GeMg3SiY2 in #2 was studied in SevenNet-l3i5 (machine-learned potential), where its energy of mixing from Y2Mg3Si2 and Y2Mg3Ge2 in the C2/m structure equals -0.419 meV/atom.